Calculated properties

Compound & Space group & Theory & Energy lowering of the zero-strain spin configuration with respect to the most stable collinear configuration [meV per magnetic atom] \\
\hline
Mn3Si & Pm-3m & r²SCAN & 89.3 \\